formula; system; theory; remark; minimum interatomic distance between O of the adsorbed molecule and Mo of the substrate surface [Å]; minimum interatomic distance between H of the adsorbed molecule and O of the substrate surface [Å]; Δd_max(O–H)/d0 upon adsorption [%]; net Bader charge of the adsorbed molecule [e]
bare Mo(110); "H2O adsorbed on a full inhibitor layer of ethanol (bound by EtOH → C2H5O* + ½ H2; 5.9 per nm²), 1.54 nm² cell"; r2SCAN+rVV10; "includes a rearrangement of the surface; the reference surface relaxed to a lower form"; 2.25; 1.36; 12; -0.01